First-principles data

1. hexagonal ScHf<sub>5</sub> (P-62m, No. 189), (10-10) surface plane, 4.8 Å thick: DFT (PBE) (remark: doubtful: it includes the strain energy of another functional's geometry) E<sub>surf</sub> 2.08 J/m²
2. monoclinic GaAlS<sub>3</sub> (C2/m, No. 12), (001) surface plane, 13.5 Å thick: HSE06@PBE computed E<sub>g</sub> 2.65 eV
3. monoclinic HfTiO<sub>4</sub> (Pc, No. 7), (010) surface plane, 5.3 Å thick: optB88-vdW (remark: doubtful: it includes the strain energy of another functional's geometry) E<sub>surf</sub> 0.83 J/m²
4. Si-III, (001) surface plane, 13.3 Å slab, dangling bonds saturated with H: optB86b-vdW (remark: doubtful: the gap is so narrow that the bands may be crossed or inverted) computed minimum direct band gap 0.061 eV [expt.: bulk Si (BC8, Ia-3): band gap 0.03 eV (direct)]
5. thortveitite (Sc<sub>2</sub>Si<sub>2</sub>O<sub>7</sub>), (110) surface plane, 10.3 Å thick: DFT (PBE) mean distance to the closest neighbouring atom 1.719 Å, height difference between the highest and lowest nuclei in the film 9.313 Å, closest atom–atom distance 1.622 Å
6. tetragonal V<sub>5</sub>S<sub>4</sub> (I4/m, No. 87), (110) surface plane, 12.5 Å thick: DFT (PBEsol) N(E) within ~0.2 eV of E<sub>F</sub> 0.892 states/eV per atom
7. rhombohedral TaNbMo<sub>3</sub> (R3m, No. 160): revPBE N(E) within ~0.2 eV of E<sub>F</sub> 0.524 states/eV per atom
8. L12 Ag<sub>3</sub>Au (Pm-3m, No. 221): MACE-MPA-0 (machine-learned potential) arithmetic mean of the Voigt and Reuss shear moduli 27.19 GPa, isotropic Young's modulus in the Voigt–Reuss–Hill (VRH) scheme 74.22 GPa, highest Gamma-point phonon wavenumber of the calculated cell 143.6 cm⁻¹, mixing enthalpy (reference states: Ag and Au, both in space group Fm-3m) -42.72 meV per atom, Voigt-Reuss-Hill Poisson ratio ν<sub>VRH</sub> 0.365, longitudinal acoustic velocity (polycrystalline average) 3.259 km/s
9. orthorhombic LaAg<sub>2</sub> (Imma, No. 74), (110) surface plane, 6.0 Å thick: DFT (PBEsol) mean distance to the closest neighbouring atom 2.864 Å, height difference between the highest and lowest nuclei in the film 5.292 Å, closest atom–atom distance 2.757 Å
10. rhombohedral ScInAlGaO<sub>6</sub> (R3, No. 146): DFT (PBEsol) V/N 10.6 Å^3/atom
11. triclinic Zn<sub>3</sub>CdSe<sub>4</sub>O<sub>12</sub> (P-1, No. 2): PBE+D3 (remark: doubtful: it includes the strain energy of another functional's geometry) enthalpy of formation -1.08 eV per atom
12. Ca2Si2As3Br3 (Cm): DFT (PBEsol) closest atom–atom distance 2.297 Å